## β-AlIn0.5Ga0.5O3/β-Al0.75In0.5Ga0.75O3, (001) orientation, at the in-plane lattice constant of β-In0.5Ga1.5O3
a dielectric-dependent hybrid + SOC results
remark: this method failed a lab check: barrier for holes
hole barrier from the first layer into the second: -0.160 eV

## InAsSb (68.75% Sb)/InAsSb (56.25% Sb), (001) orientation, at the in-plane lattice constant of InAs0.3125Sb0.6875
HSE06 + SOC results
remark: a layer has next to no gap
hole barrier from the first layer into the second: 0.0479 eV
calculated second layer's gap: -0.0528 eV

## Sr0.5Pb0.5TiO3/SrTiO3, (001) orientation, at the in-plane lattice constant of SrTiO3
a dielectric-dependent hybrid + SOC results
hole barrier from the first layer into the second: 0.843 eV
calculated first layer's gap: 2.54 eV
calculated second layer's gap: 3.45 eV

## AlGaN (6.25% Al)/InAlN (12.5% In), (0001) orientation, at the in-plane lattice constant of GaN
HSE06 + SOC results
remark: this method failed a lab check: barrier for holes
hole barrier from the first layer into the second: 0.423 eV

## InGaN (31.25% In)/GaN, (10−10) orientation, at the in-plane lattice constant of ZnO
HSE06 + SOC results
remark: this method failed a lab check: barrier for holes
hole barrier from the first layer into the second: 0.253 eV

## ZnO/MgZnO (18.75% Mg), (10−10) orientation, at the in-plane lattice constant of ZnO
HSE06 + SOC results
remark: this method failed a lab check: barrier for holes
hole barrier from the first layer into the second: 0.141 eV

## β-Al0.5In0.25Ga1.25O3/β-Al1.5Ga0.5O3 on β-Al0.5Ga1.5O3(010)
a dielectric-dependent hybrid + SOC results
remark: this method failed a lab check: barrier for holes
hole barrier from the first layer into the second: 0.262 eV

## GaN/In0.125Al0.5Ga0.375N, (10−10) orientation, at the in-plane lattice constant of GaN
HSE06 + SOC results
remark: this method failed a lab check: barrier for holes
hole barrier from the first layer into the second: 0.118 eV